Simulation summary

## Mn3FeAl4 (P4/mmm)
PBEsol results
electronic DOS in a window of about ±0.4 eV centered on the Fermi energy: 0.866 states/eV per atom
spin polarization near the Fermi level: -39.60 %
maximum atom-resolved spin moment: 2.036 Bohr magnetons